First-principles data

SevenNet-l3i5 (machine-learned potential) gives YGe2NbO8 (I-4) a shear modulus (Hill average) of 64.73 GPa, a Young's modulus (Hill average) of 174.1 GPa, an elastic constant C11 of 334.6 GPa, an elastic constant C12 of 157.6 GPa, an elastic constant C13 of 124.0 GPa and an elastic constant C33 of 238.5 GPa. CHGNet 0.3.0 (machine-learned potential) gives RbNiF3 (Pm-3m) a shear modulus (Hill average) of 24.88 GPa, a Young's modulus (Hill average) of 66.56 GPa, a highest zone-centre vibration of the computed cell of 504.2 cm⁻¹, a Poisson's ratio (Hill average) of 0.338, a longitudinal speed of sound in a polycrystal of 4.638 km/s and a transverse speed of sound in a polycrystal of 2.296 km/s. PBE+D3(BJ) predicts that hexagonal Ga<sub>2</sub>SeS (P-6m2, no. 187) has a shear modulus (Hill average) of 20.63 GPa, a Young's modulus (Hill average) of 51.38 GPa, an elastic constant C11 of 101.2 GPa, an elastic constant C12 of 25.86 GPa and an elastic constant C13 of 10.22 GPa. PET-MAD-S 1.6 (machine-learned potential) predicts that tetragonal Sn<sub>2</sub>Hg<sub>3</sub>Se<sub>4</sub>Te (I4mm, no. 107) has a shear modulus (Hill average) of 15.40 GPa, a Young's modulus (Hill average) of 40.17 GPa, an elastic constant C11 of 88.58 GPa, an elastic constant C12 of 45.35 GPa, an elastic constant C13 of 29.07 GPa and an elastic constant C33 of 23.93 GPa. In experiments on MnGa2O4 (Fd-3m), the ordered moment is 3.6 μB (cubic, for Mn, 4.2 K). PBEsol gives MnGa2O4 (Fd-3m) a shear modulus (Hill average) of 63.25 GPa, a Young's modulus (Hill average) of 169.8 GPa, a largest spin moment on one atom of 3.833 μB, a Poisson's ratio (Hill average) of 0.343 and a longitudinal speed of sound in a polycrystal of 6.786 km/s. PET-OMat-S (machine-learned potential) gives AuCdSi8 (Cmmm) (remark: doubtful: it relaxed to a cell whose proportions differ from the given one's by over 8%) a shear modulus (Hill average) of 25.38 GPa and a Young's modulus (Hill average) of 69.06 GPa. PET-OMat-S (machine-learned potential) predicts that hexagonal PrNi<sub>2</sub>Si<sub>3</sub> (P6/mmm, no. 191) has a shear modulus (Hill average) of 59.80 GPa, a Young's modulus (Hill average) of 154.6 GPa, an elastic constant C11 of 196.2 GPa, an elastic constant C12 of 104.3 GPa, an elastic constant C13 of 62.35 GPa and an elastic constant C33 of 269.9 GPa. MACE-MPA-0 (machine-learned potential) gives Sr2ZrNbO6 (P4/mmm) a shear modulus (Hill average) of 77.58 GPa, a Young's modulus (Hill average) of 200.1 GPa, a Poisson's ratio (Hill average) of 0.290, a longitudinal speed of sound in a polycrystal of 7.015 km/s, a transverse speed of sound in a polycrystal of 3.816 km/s and an elastic Debye temperature of 523.5 K.